First-principles data

We ran PBE on the ordered Cd0.5Zn0.5Te(11-20) surface in P3m1, No. 156 (6.8 Å film) and found that its mean nearest-neighbour distance is 2.673 angstrom, its slab thickness d between the centres of the outermost atoms is 5.002 angstrom and its smallest interatomic separation is 2.601 angstrom. When the (10-10) surface of FeSb in P63/mmc (6.8 Å film) is calculated with PBEsol, the D(E) averaged from about 0.2 eV below to about 0.2 eV above EF is 1.555 states/eV per atom, the spin polarisation of the electronic states near the Fermi level is -51.94 % and the largest local spin magnetic moment μ_spin is 1.712 μ_B. We ran PBE on a tellurium dopant on an iodine site in Na3Cl2I in P-3m1, No. 164 (under +2.4% of biaxial strain in the (0001) plane (on the ordered crystal's own axes), 1 in 4) and found that its a is 4.328 angstrom, its lattice parameter c is 10.26 angstrom, its average of the 6 shortest interatomic distances from the doping site is 3.209 angstrom and its ΔV/V (per-atom volumes) is 1.095 %. When NbSi2C3 in P3m1, No. 156 is calculated with MACE-MPA-0 (machine-learned potential), the Hill shear modulus is 93.67 GPa, the E_Hill is 239.7 GPa, the C11 is 321.5 GPa, the C12 is 112.8 GPa, the C13 is 108.3 GPa and the C33 is 326.4 GPa. When Hf4AgZnAl4Ga2 in P-1, No. 2 is calculated with PBEsol, the D(E) averaged from about 0.4 eV below to about 0.4 eV above EF is 0.536 states/eV per atom and the formation energy referenced to the C2/m phases of Hf4AgZnAl6 and Hf4AgZnGa6 is -6.731 meV atom⁻¹. When the Sc2GaAl3N6(100) surface in C2/m, No. 12 (13.6 Å film) is calculated with PBE, the electron affinity χ is 2.9 eV. We ran PBE on a sheet of GaS and found that its valence band maximum below the vacuum level is 6.3 eV. When Ba4BiAs in Cmcm, No. 63 is calculated with MACE-MPA-0 (machine-learned potential), the formation energy from the elements is -0.8 eV per atom.